Compound	Case	Method	Remark	Number of contacts from film Ti to electrode Sr, normalized by interface area [per nm²]	Shortest distance from a film titanium atom to an electrode strontium atom [Å]	avg. contact length, film Ti to electrode Sr [Å]	Number of contacts from film Ba to electrode Sr, normalized by interface area [per nm²]	Shortest distance from a film barium atom to an electrode strontium atom [Å]	avg. contact length, film Ba to electrode Sr [Å]
short-circuited capacitor of tetragonal P4mm BaTiO$_3$ (001) between a SrO-terminated SrRuO$_3$(001) bottom electrode and an Ir(001) top electrode	17 cation planes thick, ending in TiO2, cubic perovskite SrRuO3 and fcc Ir strained to fit the film, abrupt single-domain model, polarized away from the top interface, at the interface that the polarization points toward	r2SCAN+rVV10	not checked against measurements	25.4	3.41	3.41	6.4	3.99	3.99